{"formula": "monoclinic TiLa4AsTe2", "sg": "P2/m", "xc": "r2SCAN", "net magnetization [μB/atom]": 0.70}
{"formula": "orthorhombic LuLaSi2", "sg": "Amm2", "xc": "r2SCAN", "V/N [A^3/atom]": 23.1}